{"compound": "MgLaAg2Al", "space_group": "I-4m2", "method": "HSE06 hybrid DFT", "average volume per atom [Å^3/atom]": 22.9}
{"compound": "V4N2PAs", "space_group": "#187", "method": "MACE-MPA-0 (machine-learned potential)", "VRH shear modulus G [GPa]": 92.17, "Hill-averaged Young's modulus [GPa]": 235.8, "C11 [GPa]": 268.8, "C12 [GPa]": 95.72, "C13 [GPa]": 149.8, "C33 [GPa]": 292.8}
{"compound": "NbMoSi4", "space_group": "#12", "system": "at 6 GPa", "method": "r2SCAN meta-GGA", "average volume per atom [Å^3/atom]": 13.6}
{"compound": "LaLuO3 (lanthanum lutetium oxide)", "space_group": "#156", "method": "PET-OMat-S (machine-learned potential)", "C11 [GPa]": 201.8, "C12 [GPa]": 140.4, "C13 [GPa]": 77.80, "C33 [GPa]": 140.2, "C44 [GPa]": 60.88}
{"compound": "ZnCdGa4O8", "space_group": "#216", "method": "PBEsol+D3(BJ)", "calculated electronic band gap [eV]": 1.98}
{"compound": "HfMoZrCN2", "space_group": "#63", "method": "HSE06 hybrid DFT", "calculated electronic band gap [eV]": 0.00}
{"compound": "Ti3RuCN3", "space_group": "#99", "system": "lattice parameters set to Ti3NbCN3 values", "method": "HISS", "density of states within about 0.2 eV of the Fermi energy [states/eV per atom]": 0.150}
{"compound": "Ta2HfNbC2", "space_group": "#2", "method": "DFT (PBEsol)", "average distance from Hf to its 3 nearest neighbors [Å]": 2.258}
{"compound": "Al3NP2", "space_group": "#156", "method": "HSE06 hybrid DFT", "calculated minimum direct band gap [eV]": 0.916}
{"compound": "Mg2LaAg", "space_group": "#216", "method": "optB86b-vdW", "remark": "without LO-TO splitting", "highest-frequency Γ mode without LO–TO splitting [cm^-1]": 219}
{"compound": "BaYAgTe3", "space_group": "Cmcm", "method": "r2SCAN meta-GGA", "VRH shear modulus G [GPa]": 18.39, "Hill-averaged Young's modulus [GPa]": 47.46, "Poisson's ratio (Hill)": 0.290, "longitudinal sound velocity vl (polycrystalline) [km s⁻¹]": 3.207, "polycrystalline shear wave velocity [km s⁻¹]": 1.743}
{"compound": "YAgSeS", "space_group": "#156", "system": "SL with (m, n) = (2, 2)", "method": "r2SCAN meta-GGA", "mean clamped-ion dielectric constant": 6.618, "orientationally averaged refractive index in the long-wavelength limit": 2.572, "signed birefringence (nε − nω)": -0.020}
{"compound": "SrGaN", "space_group": "#129", "system": "-2% axial strain in the [100] direction", "method": "HSE06 hybrid DFT", "density of states within about 0.2 eV of the Fermi energy [states/eV per atom]": 0.149, "strain energy [meV per atom]": 2.568, "stress along the uniaxial loading direction (positive for tension) [GPa]": -2.228}
{"compound": "SrPt4Ag", "space_group": "F-43m", "method": "r2SCAN meta-GGA", "average volume per atom [Å^3/atom]": 18.5}
{"compound": "Hf3RuN4", "space_group": "Cmmm", "method": "PBEsol+DMFT", "largest persistent d-electron local moment in the paramagnet [μ_B]": 0.650, "largest instantaneous d-shell magnetic moment [μ_B]": 1.457, "quasi-particle mass in units of the bare band mass": 2.220}
{"compound": "TiAuZn4", "space_group": "#191", "method": "DFT-LDA", "density of states within about 0.2 eV of the Fermi energy [states/eV per atom]": 0.487}
{"compound": "Ta6GaSi", "space_group": "#200", "method": "DFT-LDA", "density of states within about 0.2 eV of the Fermi energy [states/eV per atom]": 1.207}
{"compound": "MgHg3O4", "space_group": "#139", "method": "r2SCAN meta-GGA", "average volume per atom [Å^3/atom]": 13.6}
{"compound": "Ir3Ru", "space_group": "P4/mmm", "method": "vdW-DF-C09", "density of states within about 0.2 eV of the Fermi energy [states/eV per atom]": 0.906, "mean magnitude of the group velocity on the Fermi surface [10⁵ m/s]": 6.396}
{"compound": "RuNi3Si8", "space_group": "Pm-3m", "system": "+2.4% biaxial strain in the (001) plane", "method": "DFT (PBEsol)", "resistivity ρ at 300 K [micro-ohm cm]": 13.9}
{"compound": "MgCd2O3", "space_group": "P-3m1", "system": "+0.75% biaxial strain in the (0001) plane", "method": "DFT (PBEsol)", "average volume per atom [Å^3/atom]": 11.9}
{"compound": "W2MoCr", "space_group": "Fm-3m", "method": "HSEsol", "density of states within about 0.2 eV of the Fermi energy [states/eV per atom]": 0.243, "mean magnitude of the group velocity on the Fermi surface [10⁵ m/s]": 4.278}
{"compound": "Zr6PdSb", "space_group": "Pm-3", "method": "r2SCAN meta-GGA", "EPC constant λ": 0.292, "electronic mean free path ℓ at room temperature [nm]": 4.488}
{"compound": "BaPb3-type yttrium trialuminide", "method": "r2SCAN meta-GGA", "resistivity ρ at 300 K [micro-ohm cm]": 19.1}
{"compound": "LiHf2N3", "space_group": "#164", "method": "DSH", "calculated minimum direct band gap [eV]": 3.973}
{"compound": "La6N2O2Se3S", "space_group": "#8", "method": "DD-RSH-CAM", "calculated electronic band gap [eV]": 3.20}
{"compound": "CaAg2Se2", "space_group": "P-3m1", "method": "DFT-LDA", "electron band mass [m_e]": 0.08}
{"compound": "RbNaS", "space_group": "#187", "method": "DFT-LDA", "E_f [eV atom⁻¹]": -1.08}
{"compound": "HfSi2GeS8", "space_group": "#35", "method": "DFT (PBEsol)", "E_f [eV atom⁻¹]": -0.55}
{"compound": "NiAs-type SnCu", "system": "+1.2% biaxial strain parallel to (10-10)", "method": "PET-OMAD-S (machine-learned potential)", "min. optical phonon freq. at Γ (imag. as negative) [cm^-1]": 112.9}
{"compound": "ScCu3Ga2O6", "space_group": "#164", "method": "AK13", "electron band mass [m_e]": 0.55}
{"compound": "Ga7Sb5As2", "space_group": "#160", "system": "at 4 GPa", "method": "HSE06 hybrid DFT", "average volume per atom [Å^3/atom]": 25.6}